Computed values

- orthorhombic Al2BN2P (space group Imm2, orthorhombic): GGA-PBEsol K0 182 GPa
- orthorhombic AlB2As2Sb (space group Imm2, orthorhombic), constrained to the GaB2As2Sb lattice: r²SCAN mean distance to the closest neighbouring atom 2.176 Å, average distance from the Al site to its 4 nearest neighbors 2.498 Å
- triclinic Sc2AsPSe8 (space group P1, triclinic), constrained to the Au2AsPSe8 lattice: rVV10 (remark: without LO-TO splitting) highest optical phonon frequency at Γ 401 1/cm
- rhombohedral BaCdBiBr (space group R-3m, rhombohedral): r²SCAN calculated density 6.160 g cm⁻³, mean distance to the closest neighbouring atom 3.120 Å, unit-cell edge length a 5.043 Å, c 39.55 Å, average distance from the Cd site to its 4 nearest neighbors 3.034 Å
- monoclinic Ge4S2SeTe (space group Cm, monoclinic): r²SCAN (remark: doubtful: it relaxed to a cell whose proportions differ from the given one's by over 8%) electron band mass 0.22 mₑ
- WCuIrRh (space group I-4m2): rMGGAC electronic DOS in a window of about ±0.2 eV centered on the Fermi energy 0.406 states/eV per atom, mean carrier speed at the Fermi energy 6.066 10⁵ m/s
- hexagonal Pt5Al (space group P-62m, hexagonal): r²SCAN formation energy -0.40 eV per atom
- Sc4Se3STe2 (space group C2), +2% biaxial strain in the (010) plane: r²SCAN distance from Te to its farthest first-shell neighbor 2.945 Å, strain perpendicular to the (010) plane -1.490 %
- cubic ordered Mo0.5W0.5V2 (space group F-43m, cubic): MACE-MPA-0 (machine-learned potential) K0 212 GPa
- monoclinic Li4Zn4As3P (space group Cm, monoclinic): MACE-MPA-0+D3(BJ) (machine-learned potential) K0 71 GPa
- rhombohedral CaLaTi2O6 (space group R32, rhombohedral): PBEsol+DMFT max. long-lived d moment (PM state) 0.206 μ_B, largest instantaneous d-electron local moment 1.263 μ_B, quasiparticle mass renormalisation 1.411
- monoclinic Au3Ag2 (space group C2/m, monoclinic): r²SCAN average volume per atom 17.4 Å³/atom